Computed values

compound  space group  system  method  remark  substitutional energy [eV]
Ba3SiO5  I4/mcm  Lu at the Ba position (LuBa) (8-fold site), site fraction 1/12  r²SCAN+D3(BJ)  doubtful: it includes the strain energy of another functional's geometry  1.47
Zr2TiNb3N6  P3m1  C at the N position (CN) (site 3 of 6), site fraction 1/24  HSE06  doubtful: it includes the strain energy of another functional's geometry  1.56
CsCdInP2  C2/m  Se at the P position (SeP) (3-fold site), site fraction 1/12  MACE-MPA-0 (machine-learned potential)  -  -1.11
TeO3  R-3c  In substituting for Te, 1 in 8  rev-vdW-DF2  doubtful: it includes the strain energy of another functional's geometry  3.38
Ir3Co  P-6m2  Ru substituting for Co, 1 in 9  PBEsol  -  0.05
Ta4C2SbAs  P-6m2  Si at the As position (SiAs), site fraction 1/4  rMS-RPBEl  doubtful: it includes the strain energy of another functional's geometry  0.54
Hf6RuIn2  P-62m  Ga at the In position (GaIn), site fraction 1/6  BEEF-vdW  -  -0.69
K2NaSbCl6  R3  Ra at the K position (RaK) (site 2 of 2), site fraction 1/8  OFR2  doubtful: it includes the strain energy of another functional's geometry  -0.49
TiPt2S2Se4  P-3m1  I at the Se position (ISe) (site 1 of 2), site fraction 1/16  HSE06+D3(BJ)  doubtful: it includes the strain energy of another functional's geometry  0.77
W2SeTe3  -  Mo at the W position (MoW) (next to 2 Se and 4 Te) in a sheet, site fraction 1/12  PET-MAD-S 1.6 (machine-learned potential)  -  -0.56
A15 Mo3Si  -  Sr at the Mo position (SrMo), site fraction 1/24  WC  doubtful: it includes the strain energy of another functional's geometry  4.53
Al6Ge5  R-3c  Ga at the Ge position (GaGe) (6-fold site), site fraction 1/30  r2SCAN  doubtful  0.38
Ti4GaC2As  P-6m2  Ta at the Ti position (TaTi) (site 2 of 2), site fraction 1/16  r²SCAN+SOC  doubtful: it includes the strain energy of another functional's geometry  0.23
Hf4C2SbAs  P-6m2  Nb at the Hf position (NbHf) (site 1 of 2), site fraction 1/16  WC  doubtful: it includes the strain energy of another functional's geometry  0.54
Ta3Nb5As3P5  P1  Bi substituting for P (next to 6 Nb), 1 in 10  PET-OMat-S (machine-learned potential)  -  3.75
Sc4C3  I-43d  Nb at the Sc position (NbSc), site fraction 1/16  PET-MAD-S 1.6 (machine-learned potential)  -  0.14